Computed values

With SCAN, we obtain for BiCoO₂S in Pmm2 a largest on-site spin moment of 2.363 μ_B.
Calculations on V₃MoRu₂B in Fd-3m with PBE yield a largest on-site spin moment of 0.000 μ_B.
Calculations on KMnMo2O8 in C2/m with PBE+U yield a largest on-site spin moment of 3.810 μ_B.
With LDA, we obtain for Cd₂MnO₄ in Fmmm (under 5 GPa pressure) a largest on-site spin moment of 2.567 μ_B.
With PBEsol, we obtain for Li₄NbCo₃O₈ in R-3m a largest on-site spin moment of 2.665 μ_B.
With r2SCAN, we obtain for Cd₂CoGeO₅ in P2₁ a largest on-site spin moment of 2.690 μ_B.
Calculations on Ag2PdCoF7 in Imma with r2SCAN yield a largest on-site spin moment of 2.790 μ_B.
Calculations on Li₃V₂FeO₆ in P-1 with r2SCAN yield a largest on-site spin moment of 4.050 μ_B.